Calculated properties

With rev-vdW-DF2, we obtain for CH3OH* on CH2CHCH2-precovered Ru(0001), 2.9 CH2CHCH2 nm⁻² (1.02 nm² cell) a longest intra-adsorbate C-H bond length of 1.11 Å, a carbon–oxygen bond length in the adsorbate of 1.43 Å and an oxygen–hydrogen bond length in the adsorbate of 0.99 Å.
Calculations on CH3OH* on CH2CHCH2-precovered Ir(111), 2.9 CH2CHCH2 nm⁻² (1.03 nm² cell) with rev-vdW-DF2 yield a longest intra-adsorbate C-H bond length of 1.11 Å, a carbon–oxygen bond length in the adsorbate of 1.43 Å and an oxygen–hydrogen bond length in the adsorbate of 0.99 Å.